Cs₂CdBr₄ (dicesium cadmium tetrabromide) in P2₁/c, No. 14 / r2SCAN+rVV10 / energy of formation: -1.6 eV per atom
K2Cu2US4 in C2/m / r2SCAN / volume: 22 Å³ per atom